Computed values

Calculations on a (010) thin film of Y-Au-Zn compound Y3Au2Zn3 (~10 Å thick, indexed on the ordered crystal's axes, outermost Y replaced by Gd) with DFT (r2SCAN) yield a WF of 3.13 eV.
Calculations on the W-Ag-Rh compound W3AgRh8 (P1) (long dopant–dopant distance) with DFT (PBEsol) yield a pair association energy (negative favors association) of 0.031 eV.